Task: estimate the RPBE-D3//r2SCAN+rVV10 result for BuNH2 adsorbed on amorphous SiO2 with 4.1 OH per nm² (intact molecule, surface coverage 0.69 nm^-2) (remark: the same calculation in r2SCAN+rVV10 missed its lab check; one small patch, and a learned potential made the glass; the surface is metastable, as it has a lower form).
Answer: adsorption energy (negative if bound) -1.26 eV